Simulation summary

wurtzite-type ZnO with manganese substituted on 16.7% of the cation sites, no applied stress, one quasirandom Zn40Mn8O48 supercell, single-domain homogeneous reversal by way of the h-BN-type structure by PBEsol (remark: not checked against measurements; a structure has almost no gap, so the k-mesh may be too coarse; an electronic state is unsure; sensitive to the k-mesh or electronic state) -> barrier height for polarization switching 105.2 meV per formula unit, reaction energy of polarization switching, E_final − E_initial, without dopant rearrangement -0.2 meV per formula unit
Hf0.5Zr0.5O2 (polar orthorhombic, No. 29) doped with Sc on 3.12% of cation sites and H on 1.56% of anion sites, cell relaxed to zero stress, single Zr16Hf15ScO63H SQS, all units switched together via the tetragonal structure by r²SCAN+rVV10 (remark: not checked against measurements) -> barrier height for polarization switching 59.9 meV per formula unit, reaction energy of polarization switching, E_final − E_initial, without dopant rearrangement 4.0 meV per formula unit, spontaneous polarisation along c, taken as half the switched charge 52.5 μC/cm²
wurtzite ZnS with Mg on 41.7% of the cation sites, stress-free, one quasi-random Zn28Mg20S48 cell, uniform polarization reversal through the layered hexagonal structure by HSE06 on r²SCAN+rVV10 geometries (remark: not checked against measurements) -> barrier height for polarization switching 228.7 meV per formula unit
wurtzite-type BeO with zinc substituted on 33.3% of the cation sites, cell relaxed to zero stress, single Be32Zn16O48 SQS, lowest-energy polarization inversion path found with no imposed uniformity, 48 f.u. by r²SCAN (remark: not checked against measurements) -> barrier height for polarization switching 38.1 meV per formula unit
polar orthorhombic (Pca21) ZrO2 with Ce on 12.5% of the cation sites, (001) film under -2% biaxial strain, one quasirandom Zr28Ce4O64 supercell, lowest of the unconstrained polarization-reversal paths found, 32 f.u. reversed by LDA (remark: not checked against measurements) -> barrier height for polarization switching 8.2 meV per formula unit
polar orthorhombic (Pca21) ZrO2 with Al on 6.25% of the cation sites and Cl on 3.12% of the anion sites, stress-free, one quasi-random Zr30Al2O62Cl2 cell, lowest unconstrained path found for polarization reversal in 32 formula units by r²SCAN+rVV10 (remark: not checked against measurements) -> barrier height for polarization switching 52.4 meV per formula unit
wurtzite GaN with P on 4.17% of the anion sites, stress-free, Ga48P2N46 cell, uniform polarization reversal through the layered hexagonal structure by PBEsol (remark: not checked against measurements) -> barrier height for polarization switching 485.6 meV per formula unit, reaction energy of polarization switching, E_final − E_initial, without dopant rearrangement 0.0 meV per formula unit, spontaneous polarisation along c, taken as half the switched charge 131.3 μC/cm²
polar orthorhombic (Pca21) ZrO2 with Y on 3.12% of the cation sites and V on 3.12% of the cation sites, stress-free, one quasi-random Zr30YVO64 cell, uniform polarization reversal with the polar and spacer layers swapping roles by PBEsol (remark: not checked against measurements) -> barrier height for polarization switching 25.9 meV per formula unit, reaction energy of polarization switching, E_final − E_initial, without dopant rearrangement -0.9 meV per formula unit, spontaneous polarisation along c, taken as half the switched charge 49.6 μC/cm²
polar Pca2₁ phase of HfO2 with 6.25 cat.% Sc and compensating vacancies on 1.56% of O sites, -1% biaxially strained (001) film, disorder represented by a single Hf30Sc2O63 SQS, concerted polarization flip, polar and spacer layers exchanging roles by LDA (remark: not checked against measurements) -> barrier height for polarization switching 64.6 meV per formula unit, reaction energy of polarization switching, E_final − E_initial, without dopant rearrangement 16.3 meV per formula unit, spontaneous polarisation along c, taken as half the switched charge 55.2 μC/cm²
polar Pca2₁ phase of ZrO2 with 6.25 cat.% In and compensating vacancies on 1.56% of O sites, (111) film under 0% biaxial strain, one quasirandom Zr30In2O63 supercell, lowest of the unconstrained polarization-reversal paths found, 32 f.u. reversed by PBEsol (remark: not checked against measurements) -> barrier height for polarization switching 28.0 meV per formula unit
Mg/Nb co-substituted Pca2₁ HfO2 (Mg on 6.25% of cation sites, Nb on 12.5% of cation sites), cell relaxed to zero stress, single Hf26Nb4Mg2O64 SQS, all units switched together via the tetragonal structure by HSE06 on r²SCAN+rVV10 geometries (remark: not checked against measurements; the tetragonal structure is distorted) -> barrier height for polarization switching 53.0 meV per formula unit
polar Pca2₁ phase of Hf0.75Zr0.25O2 with 12.5 cat.% Ga and compensating vacancies on 3.12% of O sites, zero external stress, one special quasi-random Hf21Zr7Ga4O62 cell, domain-wall-free switching with interchange of the spacer and polar layers by r²SCAN (remark: not checked against measurements) -> barrier height for polarization switching 59.3 meV per formula unit, reaction energy of polarization switching, E_final − E_initial, without dopant rearrangement 49.7 meV per formula unit, spontaneous polarisation along c, taken as half the switched charge 37.9 μC/cm²
Sr/Ta co-substituted Pca2₁ HfO2 (Sr on 3.12% of cation sites, Ta on 6.25% of cation sites), cell relaxed to zero stress, single Hf29Ta2SrO64 SQS, all units switched together via the tetragonal structure by PBEsol (remark: not checked against measurements) -> barrier height for polarization switching 66.6 meV per formula unit, reaction energy of polarization switching, E_final − E_initial, without dopant rearrangement -5.4 meV per formula unit, spontaneous polarisation along c, taken as half the switched charge 54.1 μC/cm²
polar Pca2₁ phase of HfO2 with 6.25 cat.% Y and compensating vacancies on 1.56% of O sites, ε = -2% (biaxial), (111) film, Hf30Y2O63 SQS supercell, uniform P reversal along the tetragonal-mediated path by r²SCAN+rVV10 (remark: not checked against measurements) -> barrier height for polarization switching 57.2 meV per formula unit, reaction energy of polarization switching, E_final − E_initial, without dopant rearrangement 20.8 meV per formula unit, spontaneous polarisation along c, taken as half the switched charge 52.2 μC/cm², spontaneous polarization along the film normal 31.1 μC/cm²
wurtzite GaN with Ca on 16.7% of the cation sites and Si on 16.7% of the cation sites, (0001) film at 0% biaxial strain, one quasi-random Ga32Ca8Si8N48 cell, uniform polarization reversal through the layered hexagonal structure by r²SCAN+rVV10 (remark: not checked against measurements) -> barrier height for polarization switching 507.4 meV per formula unit, reaction energy of polarization switching, E_final − E_initial, without dopant rearrangement -2.0 meV per formula unit, spontaneous polarisation along c, taken as half the switched charge 127.4 μC/cm²
polar orthorhombic (Pca21) Hf0.5Zr0.5O2 with Sn on 6.25% of the cation sites, biaxially strained (+2%) (001) film, single Hf15Zr15Sn2O64 SQS, coherent polarization reversal, O-crossing path through Pbcm (cation planes traversed) by HSE06 on r²SCAN+rVV10 geometries (remark: not checked against measurements) -> barrier height for polarization switching 202.8 meV per formula unit
polar Pca2₁ phase of HfO2 with 6.25 cat.% In and compensating vacancies on 1.56% of O sites, +2% biaxially strained (001) film, disorder represented by a single Hf30In2O63 SQS, concerted polarization flip, polar and spacer layers exchanging roles by r²SCAN (remark: not checked against measurements) -> barrier height for polarization switching 13.9 meV per formula unit, reaction energy of polarization switching, E_final − E_initial, without dopant rearrangement 2.2 meV per formula unit, spontaneous polarisation along c, taken as half the switched charge 41.2 μC/cm²
polar Pca2₁ phase of Hf0.25Zr0.75O2 with 6.25 cat.% Ga and compensating vacancies on 1.56% of O sites, no applied stress, one quasirandom Zr23Hf7Ga2O63 supercell, single-domain homogeneous reversal, Pbcm-mediated, O crossing from one side of the cation planes to the other by r²SCAN (remark: not checked against measurements) -> barrier height for polarization switching 143.7 meV per formula unit, reaction energy of polarization switching, E_final − E_initial, without dopant rearrangement 7.8 meV per formula unit, spontaneous polarisation along c, taken as half the switched charge 73.2 μC/cm²
polar Pca2₁ phase of HfO2 with 6.25 cat.% Lu and compensating vacancies on 1.56% of O sites, biaxially strained (-2%) (111) film, single Hf30Lu2O63 SQS, coherent polarization reversal, O-crossing path through Pbcm (cation planes traversed) by r²SCAN+rVV10 (remark: not checked against measurements) -> barrier height for polarization switching 150.9 meV per formula unit, reaction energy of polarization switching, E_final − E_initial, without dopant rearrangement 8.3 meV per formula unit, spontaneous polarisation along c, taken as half the switched charge 66.4 μC/cm², spontaneous polarization along the film normal 39.5 μC/cm²
wurtzite-type GaN with magnesium substituted on 16.7% and hafnium on 16.7% of the cation sites, (0001) film, +2% biaxial strain, Ga32Mg8Hf8N48 SQS cell, homogeneous polarization switching via the h-BN-like structure by LDA (remark: not checked against measurements) -> barrier height for polarization switching 237.2 meV per formula unit, reaction energy of polarization switching, E_final − E_initial, without dopant rearrangement -1.2 meV per formula unit, spontaneous polarisation along c, taken as half the switched charge 112.1 μC/cm²
wurtzite GaN with Lu on 33.3% of the cation sites, (0001) film at +3% biaxial strain, one quasi-random Ga32Lu16N48 cell, uniform polarization reversal through the layered hexagonal structure by LDA (remark: not checked against measurements) -> barrier height for polarization switching 199.3 meV per formula unit, reaction energy of polarization switching, E_final − E_initial, without dopant rearrangement 1.2 meV per formula unit, spontaneous polarisation along c, taken as half the switched charge 96.4 μC/cm²
polar orthorhombic (Pca21) HfO2 with Nd on 6.25% of the cation sites and compensating vacancies on 1.56% of the O sites, (001) film at -2% biaxial strain, one quasi-random Hf30Nd2O63 cell, uniform polarization reversal with oxygen crossing the cation planes, through Pbcm by HSE06 on r²SCAN+rVV10 geometries (remark: not checked against measurements) -> barrier height for polarization switching 161.3 meV per formula unit
wurtzite-type AlN with calcium substituted on 8.33% and titanium on 8.33% of the cation sites, (0001) film under -2% biaxial strain, one quasirandom Al40Ca4Ti4N48 supercell, lowest of the unconstrained polarization-reversal paths found, 48 f.u. reversed by r²SCAN+rVV10 (remark: not checked against measurements) -> barrier height for polarization switching 89.2 meV per formula unit
Ba/Mo co-substituted Pca2₁ HfO2 (Ba on 6.25% of cation sites, Mo on 6.25% of cation sites), no applied stress, one quasirandom Hf28Ba2Mo2O64 supercell, single-domain homogeneous reversal, Pbcm-mediated, O crossing from one side of the cation planes to the other by HSE06 on r²SCAN+rVV10 geometries (remark: not checked against measurements) -> barrier height for polarization switching 152.5 meV per formula unit
polar orthorhombic (Pca21) Hf0.25Zr0.75O2 with Ge on 3.12% of the cation sites, no applied stress, one quasirandom Zr24Hf7GeO64 supercell, single-domain homogeneous reversal, Pbcm-mediated, O crossing from one side of the cation planes to the other by PBEsol (remark: not checked against measurements) -> barrier height for polarization switching 144.9 meV per formula unit, reaction energy of polarization switching, E_final − E_initial, without dopant rearrangement -0.2 meV per formula unit, spontaneous polarisation along c, taken as half the switched charge 71.0 μC/cm²
wurtzite-type AlN with magnesium substituted on 16.7% and titanium on 16.7% of the cation sites, (0001) film under +1% biaxial strain, one quasirandom Al32Mg8Ti8N48 supercell, lowest of the unconstrained polarization-reversal paths found, 48 f.u. reversed by LDA (remark: not checked against measurements) -> barrier height for polarization switching 64.3 meV per formula unit
polar Pca2₁ phase of HfO2 with 12.5 cat.% Pr and compensating vacancies on 3.12% of O sites, cell relaxed to zero stress, single Hf28Pr4O62 SQS, lowest-energy polarization inversion path found with no imposed uniformity, 32 f.u. by PBEsol (remark: not checked against measurements; the polar phase is strongly distorted) -> barrier height for polarization switching 63.3 meV per formula unit
polar Pca2₁ phase of HfO2 with 12.5 cat.% Gd and compensating vacancies on 3.12% of O sites, biaxially strained (-2%) (001) film, single Hf28Gd4O62 SQS, coherent polarization reversal, O-crossing path through Pbcm (cation planes traversed) by PBEsol (remark: not checked against measurements) -> barrier height for polarization switching 180.5 meV per formula unit, reaction energy of polarization switching, E_final − E_initial, without dopant rearrangement 25.2 meV per formula unit, spontaneous polarisation along c, taken as half the switched charge 70.4 μC/cm²
Hf0.5Zr0.5O2 in the polar orthorhombic (Pca2₁) phase with anion-site N (3.12%) and compensating vacancies on 1.56% of the O sites, biaxially strained (0%) (111) film, single Hf16Zr16O61N2 SQS, coherent polarization reversal, O-crossing path through Pbcm (cation planes traversed) by LDA (remark: not checked against measurements) -> barrier height for polarization switching 166.1 meV per formula unit, reaction energy of polarization switching, E_final − E_initial, without dopant rearrangement 16.9 meV per formula unit, spontaneous polarisation along c, taken as half the switched charge 67.1 μC/cm²
hexagonal wurtzite AlN with 8.33% anion-site As doping, stress-free Al48N44As4 supercell, lowest-barrier unconstrained polarization reversal pathway found in 48 f.u. by r²SCAN+rVV10 (remark: not checked against measurements) -> barrier height for polarization switching 84.0 meV per formula unit
wurtzite-type GaN with magnesium substituted on 8.33% and zirconium on 8.33% of the cation sites, (0001) film under +2% biaxial strain, one quasirandom Ga40Mg4Zr4N48 supercell, lowest of the unconstrained polarization-reversal paths found, 48 f.u. reversed by LDA (remark: not checked against measurements) -> barrier height for polarization switching 93.3 meV per formula unit
wurtzite AlN with Zn on 8.33% of the cation sites and Hf on 8.33% of the cation sites, (0001) film at -2% biaxial strain, one quasi-random Al40Zn4Hf4N48 cell, uniform polarization reversal through the layered hexagonal structure by r²SCAN (remark: not checked against measurements) -> barrier height for polarization switching 508.8 meV per formula unit, reaction energy of polarization switching, E_final − E_initial, without dopant rearrangement 4.6 meV per formula unit, spontaneous polarisation along c, taken as half the switched charge 136.1 μC/cm²